Calculated properties

1. AlZnHf (121) in #74: PBEsol work function φ 4.13 eV
2. W2NbB4 (017) in #71: r²SCAN work function φ 4.40 eV
3. Mn2Ga2Si in P-3m1, (11-21) surface: r²SCAN work function φ 4.41 eV
4. BiAg2Pd5 (116) in #139: r²SCAN work function φ 4.63 eV